## a-InGaZnO₄ cooled at a rate of 3 × 10¹² K/s, Zn atom (bonded to 4 O; 2.17 Å from the defect) at an O vacancy (charge +2; the missing O was bonded to 1 In, 1 Ga and 1 Zn; nearest metals Zn at 2.2 Å, Ga at 2.5 Å, In at 2.7 Å, Ga at 3.2 Å and In at 3.4 Å)
LAK on r2SCAN geometries results
remark: such values missed their lab check; a learned potential made the glass
nuclear quadrupole coupling constant C_Q of ⁶⁷Zn: 42.1 MHz